Mg2InRu3Ir3Sn3 [Imm2]
functional: rMS-RPBEl
remark: doubtful: it includes the strain energy of another functional's geometry
mixing energy relative to MgRuIrSn and InRuIrSn in the F-43m structure: -31.04 meV atom⁻¹